Computed values

r²SCAN gives Hf2Ti7VN10 (Pm) a volume of 10.0 Å³/atom. r²SCAN predicts that Mg2NaCs11Ge16 (No. 4) has a density of 3.58 g/cm³ and a cohesive energy of 2.75 eV/atom. r²SCAN gives LuHfF7 (P21/c) an energy of formation of -4.21 eV/atom. G0W0 from r2SCAN, with the vacuum from r2SCAN predicts that the (0001) surface of Na2Th8(CN2)5N8 (R-3m) has an ionisation energy by G0W0 at the most stable face of 2.52 eV and an electron affinity by G0W0 of -0.54 eV. r²SCAN gives HgW5Ta2Ti (No. 63) a calculated band gap of 0.00 eV. r²SCAN gives PbTa2B2 (No. 59) a net moment of 0.00 μB/atom. r²SCAN gives titanium cobalt antimonide (No. 189) a volume of 16.1 Å³/atom. r²SCAN predicts that the (110) surface of Re7Os (Fm-3m) has a work function of 4.55 eV. r²SCAN gives VW4Pb (I4/mmm) a density of 15.33 g/cm³, a cohesive energy of 6.48 eV/atom and a states at Fermi level of 0.499 per eV per atom. r2SCAN+rVV10 gives Na7AgSi8O8N8 (P1) a density of 3.32 g/cm³, an energy above competing phases of 44 meV/atom and a cohesive energy of 5.33 eV/atom. LDA gives Ca3ZnO4 (I-43m) (compare: mixture) a calculated band gap in LDA of 3.40 eV. r2SCAN+rVV10 gives Th2CAs (No. 194) a shear modulus of 61 GPa and a Young's modulus of 156 GPa.